Simulation summary

| Crystal | Symmetry | System | Theory | Result |
|---|---|---|---|---|
| BaPbZr2O6 | Amm2 | neutral missing O atom (VO) (6-fold site), cell size N_atoms = 30 | HSE06@PBE | computed max. energy gap near E_F 3.727 eV |
| alpha-lithium metaaluminate | - | (11-20) slab, slab thickness = 5.6 Å | DFT (PBEsol) | E_vac − E_CBM 2.5 eV |